Simulation summary

ZrTe2 (zirconium(IV) telluride) [P-3m1], sheet, 2 layers / PBE+D3(BJ) / mean distance to the nearest neighbour: 2.885 Å / height between the outermost atoms: 10.25 Å / mean spacing of the layers: 6.588 Å
GaBAsSb [R3m], (11-20) surface, 7.7 Å film / GGA-PBEsol / mean distance to the nearest neighbour: 2.190 Å / distance between the film's outermost nuclei: 6.616 Å / shortest distance between two atoms: 2.010 Å
CuAu-type NaBi(110), 9.6 Å film / GGA-PBEsol / mean distance to the nearest neighbour: 3.249 Å / distance between the film's outermost nuclei: 7.600 Å / shortest distance between two atoms: 3.144 Å
FeNiF4 [Cmmm], (010) surface, 13.4 Å film / GGA-PBEsol / mean distance to the nearest neighbour: 2.009 Å / distance between the film's outermost nuclei: 12.82 Å / shortest distance between two atoms: 1.974 Å
rock-salt tin(II) selenide(110) [Fm-3m], 18.9 Å film / r²SCAN / mean distance to the nearest neighbour: 2.872 Å / distance between the film's outermost nuclei: 16.99 Å / shortest distance between two atoms: 2.804 Å
B3Al2As5(100) [C2], 12.4 Å film / r²SCAN / mean distance to the nearest neighbour: 2.171 Å / distance between the film's outermost nuclei: 11.93 Å / shortest distance between two atoms: 2.003 Å
LaTaO4 (lanthanum orthotantalate) [Cmc2_1], (010) face, 15.0 Å film / GGA-PBE / mean distance to the nearest neighbour: 2.035 Å / distance between the film's outermost nuclei: 13.20 Å / shortest distance between two atoms: 1.881 Å
Sc2AlN3(110) [I4/mmm], 4.4 Å film / GGA-PBE / mean distance to the nearest neighbour: 2.053 Å / distance between the film's outermost nuclei: 2.201 Å / shortest distance between two atoms: 1.957 Å
epsilon-iron monosilicide(001) [P2_13], 4.5 Å film / GGA-PBE (remark: doubtful) / mean distance to the nearest neighbour: 2.248 Å / distance between the film's outermost nuclei: 2.844 Å / shortest distance between two atoms: 2.247 Å
chalcopyrite ZnGeAs2 [I-42d], (110) surface, 6.1 Å film / GGA-PBE / mean distance to the nearest neighbour: 2.441 Å / distance between the film's outermost nuclei: 4.714 Å / shortest distance between two atoms: 2.372 Å
PtNiCuZn(110) [Pmm2], 8.7 Å film / GGA-PBE / mean distance to the nearest neighbour: 2.571 Å / distance between the film's outermost nuclei: 6.821 Å / shortest distance between two atoms: 2.531 Å
ScZnAlO4(11-20) [R3m], 6.4 Å film / GGA-PBEsol / mean distance to the nearest neighbour: 1.880 Å / distance between the film's outermost nuclei: 5.168 Å / shortest distance between two atoms: 1.767 Å
Mo3TlTe3(0001) [P6_3/m], 11.4 Å film / GGA-PBEsol / mean distance to the nearest neighbour: 2.786 Å / distance between the film's outermost nuclei: 9.310 Å / shortest distance between two atoms: 2.458 Å
B2 ScCd(110), 9.9 Å film / GGA-PBEsol / mean distance to the nearest neighbour: 3.000 Å / distance between the film's outermost nuclei: 7.356 Å / shortest distance between two atoms: 2.987 Å
FeB-type YNi(001), 8.2 Å film / GGA-PBE / mean distance to the nearest neighbour: 2.614 Å / distance between the film's outermost nuclei: 6.901 Å / shortest distance between two atoms: 2.442 Å
BaSnF4 [P4/nmm], sheet, 1 layer / PBE+D3(BJ) / mean distance to the nearest neighbour: 2.345 Å / height between the outermost atoms: 8.342 Å / lattice constant a: 4.391 Å